DFT results

reaction Ru(cymene)(tmm)* → Ru(CH2C(CH)CH2)(cymene)* + H* on Ru(0001) precovered with 10.1 H per nm², 1.59 nm² cell, cymene: p-cymene, tmm: trimethylenemethane by harmonic transition-state theory on optB88-vdW//rev-vdW-DF2 (remark: the same calculation in rev-vdW-DF2 missed its lab check on clean surfaces' barriers; the search may have missed a lower arrangement of the layer; may be too fast, as any rise to the separated fragments isn't counted) → log10 of the forward rate constant in s⁻¹ (200 °C) 10.9, log10 of the forward rate constant in s⁻¹ (300 °C) 11.3, log10 of the forward rate constant in s⁻¹ (400 °C) 11.6
the reaction Al(dmap)I* → AlI* + dmap* on Al-terminated NiAl(100), dmap: 1-dimethylamino-2-propoxide by r2SCAN+rVV10//rev-vdW-DF2 (remark: this method puts whole depositions too far uphill) → reaction energy (each species adsorbed separately) -0.22 eV